DFT results

Within HSE06, a Si dangling bond (backed by two Si and one Ge) with added F near the interface of nitrided SiO2 on Si0.75Ge0.25(110) strained to Si (in the Si0.75Ge0.25, 1.0 Å away from interface 2) (remark: one site in one model; the site was built around H, so may be tight; a lower structure may be missing; not checked against measurements) is found to have a binding energy (positive if bound) relative to interstitial F 9.4 Å into the Si0.75Ge0.25 (Fermi level at the VBM of Si0.75Ge0.25) of 2.73 eV, a binding energy (positive if bound) relative to interstitial F 9.4 Å into the Si0.75Ge0.25 (Fermi level at mid-gap of Si0.75Ge0.25) of 3.18 eV and a binding energy (positive if bound) relative to interstitial F 9.4 Å into the Si0.75Ge0.25 (Fermi level at the CBM of Si0.75Ge0.25) of 2.62 eV.